Simulation summary

According to r2SCAN+rVV10 with independent particles and HSE06's gap, at 589 nm, Si3Cl4F4 (space group P1) has a birefringence at 589 nm (if below the direct band gap) of 0.226 and a sub-direct-gap refractive index n(589 nm) of 1.76.

At the r2SCAN with independent particles and HSE06's gap, at 589 nm level, magnesium hexafluorotitanate (MgTiF6) (space group R-3) shows a birefringence at 589 nm (if below the direct band gap) of 0.001 and a sub-direct-gap refractive index n(589 nm) of 1.52.

At the r2SCAN+rVV10 with independent particles and HSE06's gap, at 589 nm level, Hg3AsSe4Br (space group P63mc) shows a birefringence at 589 nm (if below the direct band gap) of 0.627 and a sub-direct-gap refractive index n(589 nm) of 3.35.

At the r2SCAN with independent particles and HSE06's gap, at 589 nm level, RbBr2Cl (space group R3m) shows a birefringence at 589 nm (if below the direct band gap) of 1.076 and a sub-direct-gap refractive index n(589 nm) of 2.05.

According to r2SCAN with independent particles and HSE06's gap, at 589 nm, Zn4Al4Mo3O16 (space group P63mc) has a birefringence at 589 nm (if below the direct band gap) of 0.274 and a sub-direct-gap refractive index n(589 nm) of 2.34.

According to r2SCAN+rVV10 with independent particles and HSE06's gap, at 589 nm, KSn2Br5 (space group I4/mcm) has a birefringence at 589 nm (if below the direct band gap) of 0.123 and a sub-direct-gap refractive index n(589 nm) of 2.38.

At the r2SCAN+rVV10 with independent particles and HSE06's gap, at 589 nm level, K2SnO2 (space group P212121) shows a birefringence at 589 nm (if below the direct band gap) of 0.128 and a sub-direct-gap refractive index n(589 nm) of 2.01.

At the r2SCAN+rVV10 with independent particles and HSE06's gap, at 589 nm level, InSnBr3 (space group Cmcm) shows a birefringence at 589 nm (if below the direct band gap) of 0.130 and a sub-direct-gap refractive index n(589 nm) of 2.72.

At the r2SCAN+rVV10 with independent particles and HSE06's gap, at 589 nm level, Ba3B2S6 (space group R-3c) shows a birefringence at 589 nm (if below the direct band gap) of 0.331 and a sub-direct-gap refractive index n(589 nm) of 2.19.

At the r2SCAN+rVV10 with independent particles and HSE06's gap, at 589 nm level, Rb2Hg3Sn2F12 (space group C2/m) shows a birefringence at 589 nm (if below the direct band gap) of 0.529 and a sub-direct-gap refractive index n(589 nm) of 1.85.

At the r2SCAN with independent particles and HSE06's gap, at 589 nm level, Hg2GeO4 (space group Fddd) shows a birefringence at 589 nm (if below the direct band gap) of 0.178 and a sub-direct-gap refractive index n(589 nm) of 2.16.

According to r2SCAN with independent particles and HSE06's gap, at 589 nm, delafossite copper scandium oxide (space group R-3m) has a birefringence at 589 nm (if below the direct band gap) of 0.201 and a sub-direct-gap refractive index n(589 nm) of 2.30.

At the r2SCAN with independent particles and HSE06's gap, at 589 nm level, In2(BF4)F (space group P-1) shows a birefringence at 589 nm (if below the direct band gap) of 0.133 and a sub-direct-gap refractive index n(589 nm) of 1.96.

According to r2SCAN+rVV10 with independent particles and HSE06's gap, at 589 nm, Sc2MoO6 (space group P-31m) has a birefringence at 589 nm (if below the direct band gap) of 0.157 and a sub-direct-gap refractive index n(589 nm) of 2.66.

According to r2SCAN+rVV10 with independent particles and HSE06's gap, at 589 nm, B2S3 (space group P21/c) has a birefringence at 589 nm (if below the direct band gap) of 0.737 and a sub-direct-gap refractive index n(589 nm) of 2.31.

According to r2SCAN with independent particles and HSE06's gap, at 589 nm, potassium oxide (K2O) (space group Pnma) has a birefringence at 589 nm (if below the direct band gap) of 0.019 and a sub-direct-gap refractive index n(589 nm) of 1.76.